Calculated properties

* TiRh₂Cu (space group P4/mmm): PET-OMat-S (machine-learned potential) elastic constant C44 112.8 GPa, Poisson's ratio (Hill average) 0.327, longitudinal speed of sound in a polycrystal 5.510 km/s, transverse speed of sound in a polycrystal 2.792 km/s, elastic Debye temperature 388.8 K
* Zr₂WTa₃ (space group R3̄m): PET-OMat-S (machine-learned potential) elastic constant C44 40.07 GPa, Poisson's ratio (Hill average) 0.373, longitudinal speed of sound in a polycrystal 4.077 km/s, transverse speed of sound in a polycrystal 1.833 km/s, elastic Debye temperature 226.7 K